Simulation summary

Within DFT-PBEsol, the band of the antisymmetric deformation of CH3 bonded to O (4 modes per cell) at the reacting site after the step O-Hf(OMe)3* + H2O → O-Hf(OH)(OMe)2* + MeOH (earlier: Hf(OMe)4 monomer binds at O-H and loses OMe as MeOH) on α-cristobalite SiO2(101) with 4.9 single silanols per nm² (1.6 nm² cell) (remark: not checked against measurements; the product may have lower forms; rough, from few k-points) is found to have an infrared intensity (per cell, summed over both in-plane directions) of 16 km/mol.